DFT results

crystal  symmetry  functional  result
MgSnN2  Cm  PET-OMAD-S+D3(BJ) (machine-learned potential)  volume 13.7 Å³ per atom
YCu3P2  P-3m1  PBEsol  formation enthalpy -0.62 eV atom⁻¹